{"formula": "CrCdO6I", "sg": "P312, No. 149", "xc": "r2SCAN+rVV10", "remark": "not the ground state; doubtful: it includes the strain energy of another functional's geometry", "formation energy per atom [eV per atom]": -1.29}
{"formula": "Nb3As2P", "sg": "Imm2, No. 44", "xc": "GAM", "remark": "doubtful: it includes the strain energy of another functional's geometry", "formation energy per atom [eV per atom]": -0.40}
{"formula": "ordered TiV2Mo0.5W0.5Si2", "sg": "Cm, No. 8", "xc": "PBEsol", "formation energy per atom [eV per atom]": -0.31}
{"formula": "Mg8La", "sg": "I4/mmm", "xc": "PBEsol", "formation energy per atom [eV per atom]": -0.03}